{"compound": "F-43m ZnTe containing 2.8×10²⁰ cm⁻³ of Cl_Te defects (1.56% of Te sites)", "system": "r2SCAN+rVV10 cell dimensions of the dopant-free crystal, periodic dopants in the neutral charge state, local point group -43m", "method": "r2SCAN", "remark": "not checked against measurements", "mean nearest-neighbor distance of Cl [Å]": 2.630, "displacement of Cl from the lattice site [Å]": 0.00, "mean nearest-neighbor distance of the replaced atom in the undoped host [Å]": 2.633}
{"compound": "chlorine-doped anatase TiO2 (I41/amd), 0.781% O-site substitution, 4.6×10²⁰ cm⁻³", "system": "periodic array of neutral dopants, at the undoped r2SCAN lattice, site symmetry m", "method": "r2SCAN", "remark": "not checked against measurements; another form is close in energy, and other methods may prefer it", "mean nearest-neighbor distance of Cl [Å]": 2.373, "shortest nearest-neighbor distance of Cl [Å]": 2.313, "longest nearest-neighbor distance of Cl [Å]": 2.493, "displacement of Cl from the lattice site [Å]": 0.71, "mean nearest-neighbor distance of the replaced atom in the undoped host [Å]": 1.951, "mean linear lattice strain if the cell were freed [%]": 0.135}